Simulation summary

the lithium zinc oxide Li<sub>2</sub>Zn<sub>4</sub>O<sub>5</sub> in I-4, #82 was studied in a calculation of effective masses (r2SCAN on HSE06's structure, without spin-orbit coupling), where its lowest hole effective mass in any crystal direction equals 1.94 m0, its maximum eigenvalue of the hole effective-mass tensor equals 2.11 m0, its splitting between the top two valence bands at the VBM equals 0.00 eV, its closest approach in energy of the next band to the lowest conduction band in the vicinity of the CBM equals 4.92 eV and its minimum splitting between the top two valence bands near the VBM equals 0.00 eV.

Within HSE06, Li<sub>2</sub>BeSiS<sub>4</sub> in I-4, #82 is found to have a theoretical band-gap energy of 4.23 eV.

the sodium zinc scandium sulfide NaZn<sub>2</sub>ScS<sub>4</sub> in Pmn2<sub>1</sub>, #31 was studied in HSE06, where its theoretical minimum direct band gap equals 3.82 eV.

vacancy-ordered double perovskite Rb2PdCl6 in Fm-3m was studied in r2SCAN+rVV10, where its net magnetization equals 0.00 Bohr magnetons per atom.

Within r2SCAN, CsMoO<sub>3</sub>(IO<sub>3</sub>) (cesium molybdenyl iodate) in Pna2<sub>1</sub>, #33 is found to have a net magnetization of 0.00 Bohr magnetons per atom.

KV3O6(SeO3)(TeO3) in P63 was studied in r2SCAN, where its calculated density equals 3.84 g/cm³, its energy above the convex hull of competing phases equals 2 meV/atom and its cohesive energy (E<sub>coh</sub>) equals 4.97 eV per atom.

GeNbS4 in Amm2 was studied in r2SCAN (remark: only rough, in a semimetal), where its median-to-maximum ratio of the plasma frequencies along the three principal axes equals 0.46.

Within Boltzmann equation in PET-MAD, on a structure that the potential relaxed and DFT didn't, dolomite CaMg(CO3)2 in R-3 (temperature: 300) is found to have an off-diagonal share of the lattice thermal conductivity at room temperature in an MLIP-based BTE calculation of 6 %, a four-phonon scattering fraction for heat-carrying phonons at room temperature (BTE, MLIP) of 14 % and a phonon mean free path at 50% cumulative lattice thermal conductivity at room temperature (BTE, machine-learning potential) of 16.7 nm.